Calculated properties

Q: What does HISS give for the LiScIrSb (110) surface in No. 216 (d_slab = 9.0 Å)?
A: The work function Φ is 2.44 eV.

Task: estimate the LDA result for a neutral S-on-W antisite (next to 6 Se) in W3MoS2Se6 in Cm (24-atom cell) (remark: doubtful).
Answer: total spin moment per cell 0.000 μ_B

Task: estimate the LDA result for pyrochlore In2Ir2O7.
Answer: D(E) averaged from about 0.4 eV below to about 0.4 eV above EF 0.630 states/eV per atom

Q: What does r²SCAN give for a neutral missing zirconium atom (site 1 of 2) in Zr4Ti3N7 in No. 2 (periodic cell with 28 atoms)?
A: The average displacement of first-nearest-neighbor atoms away from the defect site is 0.073 Å and the maximum atomic displacement in the host lattice is 0.206 Å.

Task: estimate the r2SCAN+D3(BJ) result for Zn4TeSe3 in R-3m.
Answer: formation energy per atom -0.62 eV/atom

Task: estimate the HSE06 result for a neutral Co vacancy in CoGa5 in I4/mcm (24-atom cell, Co-rich) (remark: doubtful: it includes the strain energy of another functional's geometry).
Answer: E_form 1.43 eV

Task: estimate the HSE06+D3(BJ) result for Al substituting for W in 2H-WS2 in P63/mmc (12.5% Al).
Answer: calculated largest spacing between adjacent energy levels near the Fermi level 0.673 eV and calculated energy gap between occupied and unoccupied states 0.000 eV
In the lab, undoped WS2 (P63/mmc) shows a band gap of 1.35 eV (indirect).

Task: estimate the SOGGA result for the (10-11) surface of Cu2SnP2 in P-3m1 (11.8 Å film) (remark: doubtful: it includes the strain energy of another functional's geometry).
Answer: specific surface energy 0.64 J m⁻²

Q: What does SevenNet-l3i5 (machine-learned potential) give for Y6Lu2O in No. 225?
A: The bulk modulus B is 48 GPa.

Q: What does HSE06 give for cadmium at the silver position in AgAl7 in No. 225 (on 1 of 4 sublattice sites) (remark: doubtful: it includes the strain energy of another functional's geometry)?
A: The substitution energy is 0.41 eV.

Task: estimate the MS-PBEl result for HfTi2Se in No. 63 (remark: doubtful: it includes the strain energy of another functional's geometry).
Answer: formation energy per atom -0.66 eV/atom

Task: estimate the r²SCAN result for the Ir2CoPt (110) surface in No. 99 (d_slab = 5.7 Å) (remark: doubtful).
Answer: total magnetic moment per atom 0.56 Bohr magnetons per atom

Task: estimate the r²SCAN result for the TiAu2Cu (110) surface in No. 123 (d_slab = 6.3 Å).
Answer: average nearest-neighbor distance 2.684 Å, separation of the film's two opposite outermost atomic planes 4.276 Å and shortest interatomic distance 2.659 Å

Task: estimate the HSE12 result for a (100)-cut slab of Sr2NiO3Cl (thickness ≈ 8 Å, Co substituted for the outermost Ni).
Answer: maximum site-projected spin moment 2.989 μ_B

Task: estimate the r²SCAN result for germanium at the tin position in MoRh6Sn in No. 123 (on 1 of 4 sublattice sites).
Answer: substitution energy 0.24 eV

Task: estimate the HSE06 result for the LaZn2In (001) surface in No. 51 (d_slab = 7.7 Å) (remark: doubtful: it includes the strain energy of another functional's geometry).
Answer: specific surface energy 0.66 J m⁻²